one-shot HSE06 on r2SCAN+rVV10 orbitals and geometries gives a free-standing (100) film of 5 cation layers cut from tetragonal (P42/nmc) HfO2 (indexed on a 3.6 × 3.6 × 5.2 Å cell, bare) (remark: not checked against measurements; the k-mesh can miss a band edge) a two-surface average ionization energy (IE) of 6.15 eV, an electron affinity E_vac − EC (avg. of both sides) of 1.36 eV and a calculated electronic band gap (counting any surface states) of 4.8 eV.